gaseous Ru(CO)2(N2), name: dicarbonyl(dinitrogen)ruthenium by ωB97M-V//ωB97X-D3(BJ) => Eel(S = 1) − Eel(S = 0) 0.36 eV